## bare Co(0001), surface Co atom (bonded to 9 Co, and to O of the adsorbate; 0.1 Å above the adsorbate-free surface's top heavy atom) beside intact adsorbed tricarbonyl(1,3-cyclohexadiene)ruthenium, coverage 1.19 per nm²
PBEsol ΔSCF on r²SCAN+rVV10 geometries results
remark: its lab check passed, but had no case like this; about the mean of a spin-split line
Co 2p3/2 binding energy shift relative to the substrate peak: -0.24 eV